A Zn atom (bonded to 4 O; 2.48 Å from the defect) at interstitial H (charge -1; as a hydroxyl; nearest metals Zn at 2.3 Å, Zn at 2.3 Å, Zn at 2.5 Å, Zn at 2.5 Å and In at 2.6 Å) in non-crystalline In-Zn oxide of metal composition In:Zn = 1:5 was studied in HSE06 on r2SCAN geometries (remark: such values missed their lab check; a learned potential made the glass; it may ionize in a larger cell; metals trap two of the electrons, and in HSE06 such forms are almost never as stable as charge +1; the sign means little, as η is near 1), where its ⁶⁷Zn C_Q equals -17.5 MHz.

Within r²SCAN, a Zn atom (bonded to 4 O at 1.92 to 2.07 Å) (the higher in coupling of 2 such) in non-crystalline In-Zn oxide of metal composition In:Zn = 1:2 (defect-free, quenched sample 4) (remark: such values missed their lab check; a learned potential made the glass; the sign means little, as η is near 1) is found to have a ⁶⁷Zn C_Q of 22.0 MHz and an EFG asymmetry parameter η of 0.94.

A Zn atom (bonded to 5 O at 1.94 to 2.44 Å) in amorphous In-Zn oxide (In:Zn = 1:3) (defect-free, quenched sample 7) was studied in r²SCAN (remark: such values missed their lab check; a learned potential made the glass), where its ⁶⁷Zn C_Q equals 23.6 MHz and its EFG asymmetry parameter η equals 0.66.

Within HSE06 on r2SCAN geometries, a Zn atom (bonded to 4 O; 3.88 Å from the defect) at an O vacancy (charge 0; the missing O was bonded to 2 In and 2 Zn; nearest metals In at 1.7 Å, Zn at 1.7 Å, In at 2.4 Å, Zn at 2.7 Å and Zn at 3.1 Å) in amorphous indium gallium zinc oxide with an atomic ratio of In:Ga:Zn = 5:1:6 (remark: such values missed their lab check; a learned potential made the glass) is found to have a ⁶⁷Zn C_Q of 7.7 MHz.

Within HSE06 on r2SCAN geometries, a Zn atom (bonded to 3 O at 1.82 to 1.96 Å) in amorphous Ga-Zn oxide (Ga:Zn = 1:5) (defect-free, quenched sample 7) (remark: such values missed their lab check; a learned potential made the glass) is found to have a ⁶⁷Zn C_Q of 55.7 MHz.

Within LAK on r2SCAN geometries, a Zn atom (neighbours O at 1.84, 1.87 and 1.92 Å; nearest metal Zn at 2.98 Å; 2.12 Å from the defect) at an O vacancy (charge +2; the missing O was bonded to 4 Zn; nearest metals Zn at 1.9 Å, Zn at 2.1 Å, Zn at 2.4 Å, Zn at 3.0 Å and Zn at 3.3 Å) in non-crystalline Ga-Zn oxide of metal composition Ga:Zn = 1:2 (remark: such values missed their lab check; a learned potential made the glass) is found to have a ⁶⁷Zn C_Q of 56.1 MHz and an EFG asymmetry parameter η of 0.46.

Within r²SCAN, a Zn atom (bonded to 4 O at 1.90 to 2.11 Å) in amorphous indium gallium zinc oxide with an atomic ratio of In:Ga:Zn = 1:1:2 (defect-free, quenched sample 7) (remark: such values missed their lab check; a learned potential made the glass) is found to have a ⁶⁷Zn C_Q of 27.9 MHz and an EFG asymmetry parameter η of 0.04.

A Zn atom (bonded to 4 O at 1.94 to 2.02 Å) in non-crystalline In-Zn oxide of metal composition In:Zn = 1:1 (defect-free, quenched sample 7) was studied in r²SCAN (remark: such values missed their lab check; a learned potential made the glass), where its ⁶⁷Zn C_Q equals 27.7 MHz and its EFG asymmetry parameter η equals 0.48.